Calculated properties

Ba6As4BiSb [P31m] | BEEF-vdW | alloy formation enthalpy from the P-62m parent compounds Ba3As2Bi and Ba3As2Sb 0.690 meV/atom